Calculated properties

We ran SevenNet-l3i5 (machine-learned potential) on Co$_{4}$HfZr in F$\bar{4}$3m and found that its shear modulus (VRH average) is 51.74 GPa, its Hill Young's modulus E$_{H}$ is 142.1 GPa, its elastic modulus C$_{11}$ is 236.5 GPa, its elastic modulus C$_{12}$ is 161.5 GPa, its elastic modulus C$_{44}$ is 64.16 GPa and its ν (Hill average) is 0.373.
We ran r²SCAN on CoF$_{3}$ (cobalt trifluoride) in Pm$\bar{3}$m (remark: doubtful) and found that its shear modulus (VRH average) is 45.49 GPa, its Hill Young's modulus E$_{H}$ is 121.0 GPa, its elastic modulus C$_{11}$ is 225.2 GPa, its elastic modulus C$_{12}$ is 64.73 GPa, its elastic modulus C$_{44}$ is 30.52 GPa and its ν (Hill average) is 0.330.
We ran PET-OMat-S (machine-learned potential) on W4Cr3ReSn4 in Amm2 and found that its shear modulus (VRH average) is 56.28 GPa, its Hill Young's modulus E$_{H}$ is 148.4 GPa, its ν (Hill average) is 0.318, its longitudinal acoustic velocity (polycrystalline average) is 4.186 km s⁻¹, its transverse elastic wave velocity in the polycrystal is 2.162 km s⁻¹ and its Debye temperature derived from elastic moduli is 275.8 K.
When C$_{3}$MnN$_{3}$Rb in Fm$\bar{3}$m is calculated with SevenNet-0 (machine-learned potential), the shear modulus (VRH average) is 7.43 GPa, the Hill Young's modulus E$_{H}$ is 21.41 GPa, the elastic modulus C$_{11}$ is 89.87 GPa, the elastic modulus C$_{12}$ is 44.27 GPa, the elastic modulus C$_{44}$ is 2.68 GPa and the ν (Hill average) is 0.440.
When BaBiO$_{6}$P in P312 is calculated with GGA-PBEsol, the shear modulus (VRH average) is 41.11 GPa, the Hill Young's modulus E$_{H}$ is 108.5 GPa, the elastic modulus C$_{11}$ is 207.0 GPa, the elastic modulus C$_{12}$ is 110.0 GPa and the elastic modulus C$_{13}$ is 52.14 GPa.
When Al$_{2}$AuNi$_{3}$ in P6/mmm is calculated with PET-OMat-S (machine-learned potential), the shear modulus (VRH average) is 52.99 GPa, the Hill Young's modulus E$_{H}$ is 139.6 GPa, the elastic modulus C$_{11}$ is 216.3 GPa, the elastic modulus C$_{12}$ is 124.9 GPa, the elastic modulus C$_{13}$ is 65.00 GPa and the elastic modulus C$_{33}$ is 209.9 GPa.
We ran LDA on Rb2PdH6 in Fm-3m and found that its shear modulus (VRH average) is 7.83 GPa, its Hill Young's modulus E$_{H}$ is 20.59 GPa, its elastic modulus C$_{11}$ is 28.24 GPa, its elastic modulus C$_{12}$ is 13.73 GPa and its elastic modulus C$_{44}$ is 8.23 GPa.
We ran PET-OMAD-S (machine-learned potential) on Au$_{2}$CuIn in I4/mmm and found that its shear modulus (VRH average) is 10.93 GPa, its Hill Young's modulus E$_{H}$ is 31.84 GPa, its ΔE relative to Pmmn is 23.77 meV/atom, its ν (Hill average) is 0.457, its longitudinal acoustic velocity (polycrystalline average) is 3.094 km s⁻¹ and its transverse elastic wave velocity in the polycrystal is 0.873 km s⁻¹.
We ran SevenNet-l3i5 (machine-learned potential) on Al$_{3}$CrSi$_{2}$Zr$_{3}$ in P$\bar{6}$2m and found that its shear modulus (VRH average) is 50.61 GPa, its Hill Young's modulus E$_{H}$ is 133.9 GPa, its elastic modulus C$_{11}$ is 172.2 GPa, its elastic modulus C$_{12}$ is 91.13 GPa, its elastic modulus C$_{13}$ is 105.3 GPa and its elastic modulus C$_{33}$ is 192.5 GPa.
We ran GGA-PBEsol on CdHg$_{2}$STe$_{2}$ in I$\bar{4}$m2 and found that its shear modulus (VRH average) is 13.27 GPa, its Hill Young's modulus E$_{H}$ is 36.34 GPa, its elastic modulus C$_{11}$ is 71.13 GPa, its elastic modulus C$_{12}$ is 28.42 GPa, its elastic modulus C$_{13}$ is 40.44 GPa and its elastic modulus C$_{33}$ is 55.29 GPa.
We ran SevenNet-l3i5 (machine-learned potential) on Au$_{2}$InSb in P4/mmm and found that its shear modulus (VRH average) is 10.16 GPa, its Hill Young's modulus E$_{H}$ is 29.14 GPa, its elastic modulus C$_{11}$ is 88.07 GPa, its elastic modulus C$_{12}$ is 78.17 GPa, its elastic modulus C$_{13}$ is 57.47 GPa and its elastic modulus C$_{33}$ is 101.3 GPa.
We ran PET-OMat-S (machine-learned potential) on PdCuAuIn in Pmmm and found that its shear modulus (VRH average) is 33.95 GPa, its Hill Young's modulus E$_{H}$ is 93.28 GPa, its ν (Hill average) is 0.374, its longitudinal acoustic velocity (polycrystalline average) is 3.727 km s⁻¹, its transverse elastic wave velocity in the polycrystal is 1.673 km s⁻¹ and its Debye temperature derived from elastic moduli is 220.7 K.
When CdPt4Zn3 in I4/mmm is calculated with MACE-MPA-0 (machine-learned potential), the shear modulus (VRH average) is 57.31 GPa, the Hill Young's modulus E$_{H}$ is 153.7 GPa, the elastic modulus C$_{11}$ is 224.8 GPa, the elastic modulus C$_{12}$ is 132.9 GPa, the elastic modulus C$_{13}$ is 133.1 GPa and the elastic modulus C$_{33}$ is 203.4 GPa.
When K2HfCu2S4 in C2/m is calculated with PET-OMat-S (machine-learned potential), the shear modulus (VRH average) is 25.21 GPa, the Hill Young's modulus E$_{H}$ is 63.59 GPa, the ν (Hill average) is 0.261, the longitudinal acoustic velocity (polycrystalline average) is 4.149 km s⁻¹, the transverse elastic wave velocity in the polycrystal is 2.358 km s⁻¹ and the Debye temperature derived from elastic moduli is 283.6 K.
We ran GGA-PBEsol on Pb$_{4}$SeTe$_{4}$Zn in Cm and found that its shear modulus (VRH average) is 10.96 GPa, its Hill Young's modulus E$_{H}$ is 27.78 GPa, its ν (Hill average) is 0.268, its longitudinal acoustic velocity (polycrystalline average) is 2.082 km s⁻¹, its transverse elastic wave velocity in the polycrystal is 1.172 km s⁻¹ and its Debye temperature derived from elastic moduli is 123.7 K.
We ran r²SCAN on Ca$_{3}$CoO in Pm$\bar{3}$m (remark: doubtful) and found that its shear modulus (VRH average) is 31.80 GPa, its Hill Young's modulus E$_{H}$ is 79.04 GPa, its elastic modulus C$_{11}$ is 84.76 GPa, its ν (Hill average) is 0.243, its longitudinal acoustic velocity (polycrystalline average) is 5.585 km s⁻¹ and its transverse elastic wave velocity in the polycrystal is 3.256 km s⁻¹.
We ran MACE-MPA-0 (machine-learned potential) on Cd$_{2}$PtSn in Cmc2$_{1}$ and found that its shear modulus (VRH average) is 18.33 GPa, its Hill Young's modulus E$_{H}$ is 50.59 GPa, its ν (Hill average) is 0.380, its longitudinal acoustic velocity (polycrystalline average) is 3.013 km s⁻¹, its transverse elastic wave velocity in the polycrystal is 1.326 km s⁻¹ and its Debye temperature derived from elastic moduli is 160.4 K.
When CdO$_{7}$Si$_{2}$Zr in C2 is calculated with MACE-MPA-0 (machine-learned potential), the shear modulus (VRH average) is 38.06 GPa, the Hill Young's modulus E$_{H}$ is 104.4 GPa, the ν (Hill average) is 0.372, the longitudinal acoustic velocity (polycrystalline average) is 6.527 km s⁻¹, the transverse elastic wave velocity in the polycrystal is 2.951 km s⁻¹ and the Debye temperature derived from elastic moduli is 423.1 K.
When CuNa$_{5}$O$_{2}$Te in P4/mmm is calculated with GGA-PBEsol, the shear modulus (VRH average) is 15.89 GPa, the Hill Young's modulus E$_{H}$ is 41.32 GPa, the elastic modulus C$_{11}$ is 62.80 GPa, the elastic modulus C$_{12}$ is 12.50 GPa and the elastic modulus C$_{13}$ is 23.73 GPa.
When CoH$_{6}$RbZn in P312 is calculated with SevenNet-0+D3(BJ) (machine-learned potential) (remark: doubtful: it relaxed to a cell whose proportions differ from the given one's by over 8%), the shear modulus (VRH average) is 18.84 GPa, the Hill Young's modulus E$_{H}$ is 49.78 GPa, the elastic modulus C$_{11}$ is 91.47 GPa, the elastic modulus C$_{12}$ is 50.13 GPa, the elastic modulus C$_{13}$ is 20.66 GPa and the elastic modulus C$_{33}$ is 66.44 GPa.
When Co$_{4}$Fe$_{3}$Si$_{2}$ in P$\bar{3}$m1 is calculated with SevenNet-l3i5 (machine-learned potential), the shear modulus (VRH average) is 46.68 GPa, the Hill Young's modulus E$_{H}$ is 129.3 GPa, the elastic modulus C$_{11}$ is 297.8 GPa, the elastic modulus C$_{12}$ is 145.0 GPa, the elastic modulus C$_{13}$ is 112.6 GPa and the elastic modulus C$_{33}$ is 353.3 GPa.
When TiPt2Al4 in R-3m is calculated with SevenNet-l3i5 (machine-learned potential), the shear modulus (VRH average) is 41.56 GPa, the Hill Young's modulus E$_{H}$ is 113.6 GPa, the elastic modulus C$_{11}$ is 187.5 GPa, the elastic modulus C$_{12}$ is 121.6 GPa, the elastic modulus C$_{13}$ is 102.1 GPa and the elastic modulus C$_{33}$ is 252.9 GPa.
When Fe$_{5}$Si in P$\bar{6}$2m is calculated with PET-OMat-S (machine-learned potential), the shear modulus (VRH average) is 96.65 GPa, the Hill Young's modulus E$_{H}$ is 226.3 GPa, the elastic modulus C$_{11}$ is 258.5 GPa, the elastic modulus C$_{12}$ is 79.22 GPa, the elastic modulus C$_{13}$ is 23.60 GPa and the elastic modulus C$_{33}$ is 264.0 GPa.
We ran GGA-PBEsol on Ba$_{3}$GeO in Pm$\bar{3}$m and found that its shear modulus (VRH average) is 26.98 GPa, its Hill Young's modulus E$_{H}$ is 66.76 GPa, its elastic modulus C$_{11}$ is 83.80 GPa, its elastic modulus C$_{12}$ is 21.64 GPa, its elastic modulus C$_{44}$ is 24.54 GPa and its ν (Hill average) is 0.237.